RbIO2F2 (Pca21), (100) surface, 12.7 Å film / SevenNet-0 (machine-learned potential) / surface energy: 0.18 J/m²